Calculated properties

β-Si<sub>3</sub>N<sub>4</sub>, Zn substitutional on Si, neutral charge state, spin moment 2 μ<sub>B</sub>, defect density 1×10²⁰ cm⁻³, orientationally averaged
functional: r2SCAN + T-matrix and Boltzmann transport
remark: this method missed its lab check; leaves out scattering by the defect's spin or reorientation; may not be converged in the phonon mesh; this method makes the pure crystal's conductivity far too high; the force constants are rough; sensitive to a small gap between the defect's levels
phonon thermal conductivity at 200 K: 93.4 W/mK
phonon thermal conductivity at 400 K: 54.3 W/mK
phonon thermal conductivity at 600 K: 40.5 W/mK